{"formula": "Al3Pt7", "sg": "C2/m, #12", "xc": "r²SCAN", "energy of formation [eV per atom]": -0.81}
{"formula": "Ni12VZn3", "sg": "P4/mmm, #123", "xc": "r²SCAN", "energy of formation [eV per atom]": -0.15}
{"formula": "C13H13BrCuN2O2", "sg": "P-1", "xc": "r2SCAN+rVV10", "energy of formation [eV per atom]": -0.15}
{"formula": "Br6PuTh", "sg": "R-3, #148", "xc": "r2SCAN+U", "energy of formation [eV per atom]": -1.93}
{"formula": "K2IrBr4F2", "sg": "C2/m", "xc": "r2SCAN+rVV10", "energy of formation [eV per atom]": -1.52}
{"formula": "AsISe2Sr4", "sg": "P2/m, #10", "xc": "r2SCAN+rVV10", "energy of formation [eV per atom]": -1.99}
{"formula": "BiC2Sc4Si", "sg": "P-6m2, #187", "xc": "r²SCAN", "energy of formation [eV per atom]": -0.71}
{"formula": "Se6U2V", "sg": "C2/m, #12", "xc": "r2SCAN+rVV10", "energy of formation [eV per atom]": -1.23}
{"formula": "Al3Mn4", "sg": "C2/m, #12", "xc": "r²SCAN", "energy of formation [eV per atom]": -0.17}
{"formula": "K4Cu3MgF12", "sg": "Cmmm", "xc": "r²SCAN", "energy of formation [eV per atom]": -2.67}
{"formula": "AmCa2Na3O6", "sg": "C2/m, #12", "xc": "r²SCAN", "energy of formation [eV per atom]": -2.55}
{"formula": "Rh4Zn3Zr", "sg": "P4/mmm, #123", "xc": "r²SCAN", "energy of formation [eV per atom]": -0.68}
{"formula": "Ga2MgRh2Sc", "sg": "P-3m1, #164", "xc": "r²SCAN", "energy of formation [eV per atom]": -0.74}
{"formula": "La3MgN", "sg": "Pm-3m", "xc": "r2SCAN+rVV10", "energy of formation [eV per atom]": -0.73}
{"formula": "GaMnZn2", "sg": "I4/mmm, #139", "xc": "r²SCAN", "energy of formation [eV per atom]": -0.09}
{"formula": "AlK6P3", "sg": "P2_1/m, #11", "xc": "r2SCAN+rVV10", "energy of formation [eV per atom]": -0.55}
{"formula": "LaRuTa", "sg": "P4/nmm, #129", "xc": "r²SCAN", "energy of formation [eV per atom]": -0.22}
{"formula": "K2LiPaTe4", "sg": "P2/m", "xc": "r2SCAN+rVV10", "energy of formation [eV per atom]": -1.16}
{"formula": "AuPdTaV", "sg": "P4mm, #99", "xc": "r²SCAN", "energy of formation [eV per atom]": -0.24}
{"formula": "AsGdPt", "sg": "P6_3/mmc, #194", "xc": "r²SCAN", "energy of formation [eV per atom]": -1.36}
{"formula": "GdO8SmV2", "sg": "I-4m2, #119", "xc": "r²SCAN", "energy of formation [eV per atom]": -3.27}
{"formula": "Ag2Ba5Zn5", "sg": "C2/m, #12", "xc": "r²SCAN", "energy of formation [eV per atom]": -0.17}
{"formula": "Ni3Pt3V", "sg": "P6_3/m, #176", "xc": "r²SCAN", "energy of formation [eV per atom]": -0.29}
{"formula": "Cl6In2NpRb", "sg": "R3, #146", "xc": "r2SCAN+U", "energy of formation [eV per atom]": -1.78}